First-principles data

When an O vacancy (charge +1) in amorphous In-Ga-Zn oxide (In:Ga:Zn = 10:1:1) is calculated with LAK on r2SCAN geometries (remark: not checked against measurements; a learned potential made the glass; such forms are almost never the stable ones; most sites may ionize in a larger cell; some sites ionize in HSE06), the SD of the complete ESR hyperfine pattern from In, Ga and H (11-site average) is 252.7 mT, the SD of the complete ESR hyperfine pattern from In, Ga and H (minimum of 11 sites) is 43.4 mT, the largest overall EPR linewidth (standard deviation) from In, Ga and H hyperfine interactions across 11 sites is 484.1 mT and the 1σ dispersion across 11 sites of the root-mean-square width of the complete electron paramagnetic resonance spectrum from In, Ga and H hyperfine couplings is 154.8 mT.

We ran HSE06 on a Bᵢ center in ordered Mg₀.₂₅Zn₀.₇₅Se (P4̄3m, cubic) (alloy with an ordered atomic arrangement) (remark: a lower state may be missing; this method missed its lab check) and found that its highest stable charge state is 3 e and its q_min (lowest stable charge state) is -1 e.

When polar orthorhombic (Pca21) Hf0.5Zr0.5O2 with Sr on 3.12% of the cation sites and compensating vacancies on 1.56% of the O sites ((111) film at +3% biaxial strain, one quasi-random Zr16Hf15SrO63 cell, uniform polarization reversal with oxygen crossing the cation planes, through Pbcm) is calculated with HSE06 on r2SCAN+rVV10 geometries (remark: not checked against measurements), the ferroelectric switching barrier is 184.6 meV per formula unit.

When a Cr_Hf center in monoclinic hafnium oxide (defects with charge -1 and 3 unpaired electrons, no phonon scattering by free carriers, mean over crystal directions) is calculated with HSE06 (partly with r2SCAN force constants) + T-matrix and Boltzmann transport (remark: the same calculation in r2SCAN missed its lab check on dopants that give free carriers; the defect's scattering is probably a little low; leaves out scattering by the defect's spin or reorientation; the host's anharmonic force constants fit less well than usual), the lattice thermal conductivity κL (300 K, 1e17 defects/cm³) is 13.1 W/(m·K), the κ_lat(300 K) at a defect concentration of 1×10¹⁸ cm⁻³ is 13.0 W/(m·K), the lattice thermal conductivity at room temperature for a defect concentration of 1 × 10¹⁹ cm⁻³ is 12.9 W/(m·K), the lattice thermal conductivity κL (300 K, 1e20 defects/cm³) is 11.9 W/(m·K) and the lattice thermal conductivity (LTC) with 1 × 10^21 defects/cm^3 at room temperature is 7.95 W/(m·K).